DFT results

Formula  Space group  Case  Method  Remark  Formation energy [eV]
GaAlPSb  P-4m2, #115  neutral point defect Ga_i, 32-atom supercell, referenced to the pure elements  DFT (PBEsol)  -  1.64
Zr7In  Fm-3m, #225  neutral point defect v_Zr (next to 12 Zr), 32-site supercell, μ_In at the In-rich limit  DFT (r2SCAN)  -  1.88
Ge6TeSe5  Cm, #8  neutral point defect v_Se (site 3 of 3), 36-atom supercell, referenced to the pure elements  DFT (r2SCAN)  -  2.38
Hf8C3N2  C2/m  neutral C vacancy (site 2 of 2), 26-atom cell, from the pure elements  r²SCAN+SOC  doubtful: it includes the strain energy of another functional's geometry  3.45
NaBa4CuC2O10  I-42m, #121  neutral point defect v_C, 36-atom supercell, referenced to the pure elements  MS-B86bl  doubtful: it includes the strain energy of another functional's geometry  6.21
PtGaSi  P4/nmm  neutral Pt-on-Si antisite, 24-atom cell, from the pure elements  AM05  doubtful: it includes the strain energy of another functional's geometry  1.17
ScInGaN3  Cc, #9  neutral point defect v_Sc, 36-atom supercell, referenced to the pure elements  PET-OMat-S (machine-learned potential)  -  9.28
HfPdZn2  F-43m, #216  neutral point defect v_Zn (next to 4 Hf and 4 Zn), 32-atom supercell, referenced to the pure elements  LAK  doubtful: it includes the strain energy of another functional's geometry  0.30
Fe3Co4Ga  P4/mmm  neutral Fe vacancy (site 3 of 3), 32-atom cell, from the pure elements  DFT (r2SCAN)  -  3.54
Al7P6As  R3m, #160  neutral point defect v_P (site 3 of 6), 56-atom supercell, referenced to the pure elements  DFT (PBEsol)  -  3.92
LaNiGe  P63/mmc, #194  neutral point defect v_La, 24-atom supercell, referenced to the pure elements  SCAN  doubtful: it includes the strain energy of another functional's geometry  4.67
Mg3La4Ag  P4/mmm, #123  neutral point defect v_La (8-fold site), 32-atom supercell, referenced to the pure elements  DFT (LDA)  doubtful: it includes the strain energy of another functional's geometry  1.77
Ti3Nb3Al10  Cmmm, #65  neutral point defect v_Ti (next to 8 Al and 4 Ti), 32-atom supercell, referenced to the pure elements  DFT (PBEsol)  -  1.81
Ge2Bi2S2Te3  R3m, #160  neutral point defect v_Te (next to 6 Bi), 36-atom supercell, referenced to the pure elements  DFT (r2SCAN)  doubtful: it includes the strain energy of another functional's geometry  1.63
Sr2Mg2SiGe  P4mm, #99  neutral point defect v_Si, 24-atom supercell, referenced to the pure elements  r²SCAN+D3(BJ)-ATM  -  2.73
Y3Ru3Ga8  C2/m, #12  neutral point defect Ga_Ru (6-fold site), 28-atom supercell, referenced to the pure elements  hybrid DFT (HSE06)  doubtful: it includes the strain energy of another functional's geometry  0.49
TiGe3O8  P2/m, #10  neutral point defect v_O (site 4 of 4), 48-atom supercell, referenced to the pure elements  hybrid DFT (HSE06)  doubtful: it includes the strain energy of another functional's geometry  5.19
V5RhSi2  P-4m2, #115  neutral point defect Va_V (site 1 of 2), 32-atom supercell, referenced to the pure elements  TM  doubtful: it includes the strain energy of another functional's geometry  2.65
La2Zn4Ga3Sn  P-4m2, #115  neutral point defect v_Zn (site 3 of 3), 30-atom supercell, referenced to the pure elements  hybrid DFT (HSE06)  doubtful: it includes the strain energy of another functional's geometry  0.37
TiWRh3Co3  P-4m2  neutral W-on-Rh antisite (next to 4 Co, 4 Rh and 4 Ti), 32-atom cell, from the pure elements  TM  doubtful: it includes the strain energy of another functional's geometry  1.75
InSbGeTe4  R3m, #160  neutral point defect Sb_Te (next to 3 Ge and 3 Sb), 28-atom supercell, referenced to the pure elements  r²SCAN+rVV10  -  0.70
Rh3Pd  I4/mmm  neutral Rh vacancy (site 2 of 2), 32-atom cell, Pd-rich  SevenNet-l3i5 (machine-learned potential)  -  0.77
YSc7N8  Fm-3m, #225  neutral point defect v_Sc (site 2 of 2), 32-atom supercell, referenced to the pure elements  PET-MAD-S 1.6 (machine-learned potential)  -  9.65
Rh4CuAl3  R-3m, #166  neutral point defect v_Al (8-fold site), 32-atom supercell, referenced to the pure elements  DFT (r2SCAN)  doubtful: two programs disagree under PBEsol  4.01